With r2SCAN+rVV10, we obtain for H_{Te} in 2H-MoTe2 a Bader charge of the H atom (defect charge +1) of -0.47 e and a Bader charge of the H atom (defect charge 0) of -0.43 e.